Calculated properties

Ga2VO4 in P4122, temperature: 300, grain: 50 / Boltzmann equation in r2SCAN+U / mean width of the phonons, as a share of their frequency, at 300 K by the Boltzmann equation in r2SCAN+U 0.86 % / share of the lattice thermal conductivity that is tunnelling between modes at 300 K by the Boltzmann equation in r2SCAN+U 1.86 %
Mg2BN2Br in #15 / DFT-HSE06 / theoretical least direct gap 5.10 eV / theoretical band gap with spin-orbit coupling 4.62 eV / density 3.00 g/cm³ / energy above competing phases 31 meV/atom [expt.: Mg2BN2Br (monoclinic): density = 3.004 g/cm³ (powder, X-ray density)]
CuInP2Se6 in #148 / HSE06 with spin-orbit coupling / excess of the least direct gap over the band gap by HSE06 with spin-orbit coupling 0.02 eV / narrowing of HSE06's band gap by spin-orbit coupling 0.08 eV
NdRh3B2 in #191 / r2SCAN with the coupling to phonons / Sommerfeld coefficient γ in r2SCAN, with any correction for spin-orbit coupling 9.40 mJ/(mol K²)
Ba5Sb2O2 in Cc, (101) surface / r2SCAN+rVV10 / surface energy 0.63 J/m2
WO3 in #14 / DFT-r2SCAN / lattice thermal conductivity in its best direction at 300 K by the Boltzmann equation in r2SCAN 11.19 W/(m K)
InAlSb2 in #115, temperature: 300 / Boltzmann equation in PBEsol / mean lattice thermal conductivity at 300 K by the Boltzmann equation in PBEsol 13.15 W/(m K) / lattice thermal conductivity in its worst direction at 300 K by the Boltzmann equation in PBEsol 11.57 W/(m K) / ratio of the best direction's lattice thermal conductivity to the worst's at 300 K by the Boltzmann equation in PBEsol 1.20 / mean width of the phonons, as a share of their frequency, at 300 K by the Boltzmann equation in PBEsol 0.72 % / share of the lattice thermal conductivity that is tunnelling between modes at 300 K by the Boltzmann equation in PBEsol 0.26 %
CaPd4P2 in P42/mnm / DFT-r2SCAN / shear modulus 39 GPa / Young's modulus 107 GPa